{"compound": "Cmce CoGe2 (110) on Fm-3m CrN (100)", "method": "r2SCAN+rVV10", "d_min (film–substrate) [Å]": 1.85, "interface dipole barrier [eV]": 0.57}
{"compound": "I4/mcm Cr5B3 (001) on P4/nmm SnO (001)", "method": "r2SCAN+rVV10", "d_min (film–substrate) [Å]": 2.61, "interface dipole barrier [eV]": 1.05}
{"compound": "Be2La2O5/GaN stack", "method": "dielectric-dependent PBE0", "remark": "a learned potential made the glass", "theoretical energy gap of the insulator [eV]": 5.898}
{"compound": "Cu (111) on SrF2 (110)", "method": "r2SCAN+rVV10", "remark": "this method failed a lab check: a work of adhesion's change between two substrates", "work of interfacial separation per unit area [J/m2]": 0.43, "min(W_sep, 2γ_metal) [J/m2]": 0.43, "contact angle θ [degrees]": 140}